{"formula": "ZrSiO4", "sg": "I41/amd", "case": "vacancy of O next to a vacancy of O, charge +1, spin 1/2, about C2v symmetry, nucleus: Zr with 6 O at 2.11 to 2.23 Å, 2.95 Å from the atom with the most spin", "xc": "HSE06", "remark": "hardly checked against measurements for such a metal; much of the isotropic part may be the PAW potential's error; the isotropic part is numerically unsure by about 3 MHz; the orbital term is left out, and may be large; the isotropic part lacks core polarization", "principal ⁹¹Zr hyperfine value (smallest in size) [MHz]": 23.9, "principal ⁹¹Zr hyperfine value (middle in size) [MHz]": 33.0, "principal ⁹¹Zr hyperfine value (largest in size) [MHz]": 40.7}